DFT results

scalar-relativistic r2SCAN gives the Ne–Cr pair (neutral atoms, isolated) (energetically lowest electronic state obtained) an ε_HOMO(R = 0.4 Å) of -3.84 eV, an ε_HOMO(R = 0.45 Å) of -4.67 eV, an ε_HOMO(R = 0.5 Å) of -4.55 eV, an ε_HOMO(R = 0.6 Å) of -4.40 eV, an ε_HOMO(R = 0.7 Å) of -4.33 eV and an ε_HOMO(R = 0.8 Å) of -4.28 eV.
one-shot HSE06 on r2SCAN+rVV10 orbitals and geometries predicts that an unsupported 6-cation-layer (010) slab cleaved from ferroelectric o-Hf0.5Zr0.5O2 (Pca21) (c-axis polarization, alternating hafnium and zirconium planes, H2O uptake of 1 per 27 Å² per side) (remark: the same calculation in r2SCAN+rVV10 missed its lab check) has a specific surface energy (mean of both faces, relative to the crystal and free H2O at 0 K) of 0.8 J m⁻² and an E_ads per H2O on the clean slab (negative if exothermic) of -1.740 eV.
B2GP-PLYP-D3(BJ)//ωB97X-D3(BJ) predicts that the gas-phase ion-pair formation e⁻ + Mg(iPr)Cl → MgCl⁻ + iPr⁺ + e⁻ (remark: not checked against measurements) has a 0 K thermochemical threshold energy of 7.97 eV.
RPBE//rev-vdW-DF2 gives the reaction chain-C6* → CCCCC* + C* on Si-terminated MnP-type RhSi(011) (axes b < a < c) (chain-C6: a chain of bare carbon atoms) (remark: not checked against measurements) an energy of reaction with all species adsorbed separately of 1.21 eV.
ωB97M-V//ωB97X-D3(BJ) gives the gas-phase dissociative electron attachment e⁻ + Rh(OMe)2 → Rh(OMe) + OCH3⁻ (remark: not checked against measurements) a 0 K thermochemical threshold energy of 1.44 eV.
RPBE//rev-vdW-DF2 gives CH3CH(CH3)NC/Ni(111) (remark: the same calculation in rev-vdW-DF2 missed its lab check) an E_f [CH4(g)/NH3(g)/H2(g) reference] of 4.55 eV.
r2SCAN-D4//ωB97X-D3(BJ) gives gaseous RuO(OH)2 (name: dihydroxooxoruthenium) (remark: the singlet is spin-contaminated, so the true gap may differ much; a ground state's spin is unsure) an electronic energy of the singlet state with respect to the triplet state of 0.05 eV.
PBE0-D3(BJ)//ωB97X-D3(BJ) predicts that the gas-phase electron-impact ion-pair formation CF2ICF2I + e⁻ → CF2I⁺ + CF2I⁻ + e⁻ (parent molecule: tetrafluoro-1,2-diiodoethane) (remark: not checked against measurements) has a 0 K thermochemical threshold energy of 9.29 eV.